Computed values

one excess Y atom in hydrogenated a-Si with 10% H, charge state +3, averaged over the lowest-energy site in each cell by r2SCAN meta-GGA (remark: this method missed its lab check; a learned potential made the glass) -> minimum interatomic distance to Y 2.43 Å